| crystal | space group | case | method | refractive index n at 589 nm (below the direct band gap) | refractive-index anisotropy Δn at 589 nm (when below the direct energy gap) |
|---|---|---|---|---|---|
| La₂O₂Te | #139 | gap: HSE06, wavelength: 589, thickness: 500 | r²SCAN with independent particles and HSE06's gap, at 589 nm | 2.61 | 0.201 |
| xenotime YPO₄ | - | gap: HSE06, wavelength: 589, thickness: 500 | r²SCAN with independent particles and HSE06's gap, at 589 nm | 1.74 | 0.076 |
| TiSn₂O₆ (titanium tin oxide) | #136 | gap: G0W0, wavelength: 589, thickness: 500 | r²SCAN with independent particles and G0W0's gap, at 589 nm | 2.09 | 0.119 |